Computed values

SOGGA run on Au3Na2KC6 [C2/m] finished: transverse wave speed cT in a polycrystalline solid = 2.052 km s⁻¹, Debye temperature (elastic) = 252.5 K
PBEsol run on Al2BP2As [P3m1] finished: transverse wave speed cT in a polycrystalline solid = 4.221 km s⁻¹, Debye temperature (elastic) = 530.8 K
MACE-MPA-0 (machine-learned potential) run on Ga2InScO6 [Imm2] finished: transverse wave speed cT in a polycrystalline solid = 3.583 km s⁻¹, Debye temperature (elastic) = 525.6 K
SevenNet-0 (machine-learned potential) run on ordered ScZrSe1.5S1.5 [Pm] finished: transverse wave speed cT in a polycrystalline solid = 2.380 km s⁻¹, Debye temperature (elastic) = 272.6 K
SevenNet-l3i5 (machine-learned potential) run on MgAg2SnTe3Se [Cm] finished: transverse wave speed cT in a polycrystalline solid = 1.462 km s⁻¹, Debye temperature (elastic) = 153.0 K
Stillinger-Weber (force field) run on ordered Cd0.6Zn0.4Te0.8Se0.2 [Cm] finished: transverse wave speed cT in a polycrystalline solid = 1.981 km s⁻¹, Debye temperature (elastic) = 211.5 K
PET-OMat-S (machine-learned potential) run on CoVMn2Mo2 [C2/m] finished: transverse wave speed cT in a polycrystalline solid = 3.188 km s⁻¹, Debye temperature (elastic) = 456.1 K
PBEsol run on Ni2Co3Fe [P3m1] finished: transverse wave speed cT in a polycrystalline solid = 3.143 km s⁻¹, Debye temperature (elastic) = 478.0 K
PBEsol run on Rb2CaZn2Se2S2 [Cm] finished: transverse wave speed cT in a polycrystalline solid = 2.093 km s⁻¹, Debye temperature (elastic) = 234.0 K
PBEsol run on Al5PSb4 [I-4] finished: transverse wave speed cT in a polycrystalline solid = 2.812 km s⁻¹, Debye temperature (elastic) = 310.1 K
PBEsol run on Al3MnSc3Si2 [P-62m] (remark: not the ground state) finished: transverse wave speed cT in a polycrystalline solid = 4.564 km s⁻¹, Debye temperature (elastic) = 590.5 K
MACE-MPA-0 (machine-learned potential) run on AlAu2V8SiB4 [Imm2] finished: transverse wave speed cT in a polycrystalline solid = 2.598 km s⁻¹, Debye temperature (elastic) = 371.6 K
r²SCAN run on Hf2WAl2Ga [C2/m] finished: transverse wave speed cT in a polycrystalline solid = 3.103 km s⁻¹, Debye temperature (elastic) = 396.0 K
PET-OMat-S (machine-learned potential) run on GdCoBC [Cc] finished: transverse wave speed cT in a polycrystalline solid = 2.921 km s⁻¹, Debye temperature (elastic) = 412.2 K
PET-OMat-S (machine-learned potential) run on Au3RuIr4Ca4 [P2/m] finished: transverse wave speed cT in a polycrystalline solid = 1.989 km s⁻¹, Debye temperature (elastic) = 247.8 K
r²SCAN run on RuOs4CrV6 [Imm2] finished: transverse wave speed cT in a polycrystalline solid = 3.263 km s⁻¹, Debye temperature (elastic) = 458.4 K
PET-OMat-S (machine-learned potential) run on Fe3Ru6Ti2HfC3 [C2/m] finished: transverse wave speed cT in a polycrystalline solid = 4.001 km s⁻¹, Debye temperature (elastic) = 570.8 K
PBEsol run on Ni3PdPt2 [P3m1] finished: transverse wave speed cT in a polycrystalline solid = 2.571 km s⁻¹, Debye temperature (elastic) = 365.1 K
PET-OMAD-S (machine-learned potential) run on Sc6As2Se3S [C2] finished: transverse wave speed cT in a polycrystalline solid = 3.216 km s⁻¹, Debye temperature (elastic) = 396.9 K
SevenNet-l3i5 (machine-learned potential) run on ordered Zr1.5Ti0.5B [Cm] finished: transverse wave speed cT in a polycrystalline solid = 2.979 km s⁻¹, Debye temperature (elastic) = 393.3 K
r²SCAN run on Sr2BaTeS2 [Cc] finished: transverse wave speed cT in a polycrystalline solid = 2.457 km s⁻¹, Debye temperature (elastic) = 253.2 K
PET-OMat-S (machine-learned potential) run on Y4CoNi3Sn2 [Cm] (remark: doubtful: it relaxed to a cell whose proportions differ from the given one's by over 8%) finished: transverse wave speed cT in a polycrystalline solid = 2.219 km s⁻¹, Debye temperature (elastic) = 271.6 K
PET-OMat-S (machine-learned potential) run on Pd3Au4FeMn [Cm] finished: transverse wave speed cT in a polycrystalline solid = 1.689 km s⁻¹, Debye temperature (elastic) = 224.6 K
MACE-MPA-0 (machine-learned potential) run on TiNi6Si2Ge2 [Amm2] finished: transverse wave speed cT in a polycrystalline solid = 2.932 km s⁻¹, Debye temperature (elastic) = 421.7 K
PET-OMat-S (machine-learned potential) run on Y5Sc3C2N2S4 [Cm] finished: transverse wave speed cT in a polycrystalline solid = 4.132 km s⁻¹, Debye temperature (elastic) = 528.3 K
PET-OMat-S (machine-learned potential) run on Ni2Fe2Ir3 [Cmcm] finished: transverse wave speed cT in a polycrystalline solid = 2.804 km s⁻¹, Debye temperature (elastic) = 397.1 K
PBEsol run on Rb2CdFCl3 [Immm] finished: transverse wave speed cT in a polycrystalline solid = 1.689 km s⁻¹, Debye temperature (elastic) = 187.8 K
PBEsol run on Al3CuFe2 [P4/mmm] finished: transverse wave speed cT in a polycrystalline solid = 3.978 km s⁻¹, Debye temperature (elastic) = 577.4 K
PET-OMAD-S+D3(BJ) (machine-learned potential) run on ordered BeZn2Te0.5Se2.5 [Cm] finished: transverse wave speed cT in a polycrystalline solid = 2.402 km s⁻¹, Debye temperature (elastic) = 290.8 K
EAM (force field) run on Ti3NiAgAl [I4/mmm] finished: transverse wave speed cT in a polycrystalline solid = 2.346 km s⁻¹, Debye temperature (elastic) = 308.2 K
PET-OMat-S (machine-learned potential) run on ordered HfZr1.5Ti0.5In [Fmmm] finished: transverse wave speed cT in a polycrystalline solid = 2.301 km s⁻¹, Debye temperature (elastic) = 274.6 K
PBEsol run on Mg2CdSe2Te [Cmc21] finished: transverse wave speed cT in a polycrystalline solid = 1.790 km s⁻¹, Debye temperature (elastic) = 195.7 K